Calculated properties

compound, space group, method, remark, result, measured
LuCuNI, P3m1, PET-OMat-S (machine-learned potential), without LO-TO splitting, highest phonon wavenumber at q = 0 (without LO–TO splitting) 556 cm-1, -
FeB-type titanium monosilicide, Pnma, MACE-MPA-0 (machine-learned potential), -, volume per atom 14.7 Å³ per atom, -
Ca2H3NO6, P-62m, r2SCAN, doubtful: the cell is unstable against strain in DFT, Hill shear modulus 17.29 GPa; modulus of elasticity (Hill average) 48.03 GPa; single-crystal elastic constant C11 118.6 GPa; single-crystal elastic constant C12 63.49 GPa; single-crystal elastic constant C13 36.71 GPa; single-crystal elastic constant C33 137.5 GPa, -
wurtzite SiGe, P63mc, HSE06, -, calculated band-gap energy 1.01 eV, "Si0.5Ge0.5 (alloy, amorphous): optical gap = 1.45 eV (film, hydrogenated a-Si,Ge:H, about 50 at.% Ge, glow discharge, Tauc plot)"